Task: estimate the SevenNet-l3i5 (machine-learned potential) result for TiV2NbO8 (space group Pmmm, orthorhombic).
Answer: bulk modulus 224 GPa

Q: What does PBE give for SnReTe4 (space group P-6m2, hexagonal) (P = 3 GPa)?
A: The net moment is 0.0 μB/atom.

Task: estimate the revPBE result for vacancy-ordered double perovskite rubidium hexachloropalladate(IV) (space group Fm-3m, cubic).
Answer: mean electron mass 0.91 m_e

Task: estimate the MACE-MPA-0 (machine-learned potential) result for SrHfNi4Si4 (space group C2/m, monoclinic).
Answer: shear modulus (Hill average) 58.47 GPa and Young's modulus (Hill average) 151.1 GPa

Task: estimate the PET-OMAD-S (machine-learned potential) result for GeSi2 (space group Imm2, orthorhombic) ((001) biaxial strain, ε = -0.8%).
Answer: lowest optical phonon at the zone centre (negative if imaginary) 96.21 cm⁻¹

Task: estimate the PBE result for CuAu-I ordered InGaAs2 (remark: without LO-TO splitting).
Answer: top optical phonon 224 cm-1

Q: What does PBE give for ScY2AlO6 (space group Cm, monoclinic)?
A: The mean electron mass is 0.62 m_e.

Q: What does PBE0@PBE give for CsLiNb2O6 (space group R3m, rhombohedral)?
A: The computed band gap is 5.5 eV.

Q: What does PBE give for Hf2ZrTiO8 (space group Pmm2, orthorhombic) (P = 10 GPa)?
A: The volume is 10 Å³/atom.

Task: estimate the PBEsol result for PbMn2SeTe2 (space group Imm2, orthorhombic) (with the lattice vectors of PbMg2SeTe2).
Answer: largest spin moment on one atom 4.314 μB

Task: estimate the PET-OMat-S (machine-learned potential) result for Au2HfS3 (space group Cc, monoclinic) (remark: without LO-TO splitting).
Answer: top optical phonon 400 cm-1

Task: estimate the LAK result for Sr2HgB2O6 (space group R-3m, rhombohedral) ((0001) biaxial strain, ε = -3%).
Answer: computed band gap 2.0 eV

Task: estimate the EAM (force field) result for Co7PtPd6 (space group P4/mmm) (at 16 GPa).
Answer: volume 12 Å³/atom

Experiment gives MgSe (zincblende, F-43m) a band gap of 4.0 eV.
Task: estimate the HSE06@PBE result for wurtzite magnesium selenide (space group P63mc, hexagonal).
Answer: computed smallest direct gap 3.577 eV

Task: estimate the revTPSS result for NiSbTe4 (space group P2/m).
Answer: computed band gap 0.0 eV

Task: estimate the PBEsol result for Mo2CuNiAl8 (space group P4/mmm, tetragonal) (-3.6% biaxial strain in (100), no Poisson relaxation).
Answer: density of states within about 0.4 eV of the Fermi level 0.199 states/eV per atom, energy relative to the unstrained cell 43.36 meV/atom and mean in-plane stress, positive in tension -12.19 GPa